First-principles data

We ran r2SCAN meta-GGA on ThVB$_{4}$ [Cmmm] and found that its reflectance at 450 nm is 43 %, its reflectance at 550 nm is 45 %, its reflectance at 633 nm is 44 % and its reflectance at 650 nm is 45 %.
When LaMg$_{2}$Pd [Cmcm] is calculated with r2SCAN meta-GGA, the reflectance at 450 nm is 58 %, the reflectance at 550 nm is 63 %, the reflectance at 633 nm is 64 % and the reflectance at 650 nm is 64 %.
We ran r2SCAN+rVV10 on Ba3Zn2Sb2As2 [C2/m] and found that its reflectance at 450 nm is 42 %, its reflectance at 550 nm is 42 %, its reflectance at 633 nm is 38 % and its reflectance at 650 nm is 37 %.
When ScPd [Pm-3m] is calculated with r2SCAN meta-GGA, the reflectance at 450 nm is 21 %, the reflectance at 550 nm is 41 %, the reflectance at 633 nm is 60 % and the reflectance at 650 nm is 63 %.
We ran r2SCAN meta-GGA on Mg$_{2}$PtGa$_{2}$ [C2/m] and found that its reflectance at 450 nm is 55 %, its reflectance at 550 nm is 67 %, its reflectance at 633 nm is 69 % and its reflectance at 650 nm is 69 %.
When HfCoRhPt [Pmmm] is calculated with r2SCAN meta-GGA, the reflectance at 450 nm is 57 %, the reflectance at 550 nm is 53 %, the reflectance at 633 nm is 52 % and the reflectance at 650 nm is 52 %.
We ran r2SCAN meta-GGA on ScRh$_{2}$IrB [P4/mmm] and found that its reflectance at 450 nm is 57 %, its reflectance at 550 nm is 54 %, its reflectance at 633 nm is 52 % and its reflectance at 650 nm is 52 %.
When Zr$_{2}$AuGa$_{2}$ [C2/m] is calculated with r2SCAN meta-GGA, the reflectance at 450 nm is 44 %, the reflectance at 550 nm is 47 %, the reflectance at 633 nm is 50 % and the reflectance at 650 nm is 50 %.
We ran r2SCAN meta-GGA on Ba$_{4}$PdAu [P4/mmm] and found that its reflectance at 450 nm is 18 %, its reflectance at 550 nm is 40 %, its reflectance at 633 nm is 60 % and its reflectance at 650 nm is 63 %.
We ran r2SCAN meta-GGA on Hf$_{3}$TiAs$_{2}$P$_{2}$ [P3m1] and found that its reflectance at 450 nm is 45 %, its reflectance at 550 nm is 47 %, its reflectance at 633 nm is 48 % and its reflectance at 650 nm is 49 %.
We ran r2SCAN meta-GGA on YCuO3 [P63cm] and found that its reflectance at 450 nm is 11 %, its reflectance at 550 nm is 33 %, its reflectance at 633 nm is 35 % and its reflectance at 650 nm is 36 %.
We ran r2SCAN meta-GGA on Zr$_{6}$NbRh$_{5}$ [Immm] and found that its reflectance at 450 nm is 52 %, its reflectance at 550 nm is 56 %, its reflectance at 633 nm is 61 % and its reflectance at 650 nm is 62 %.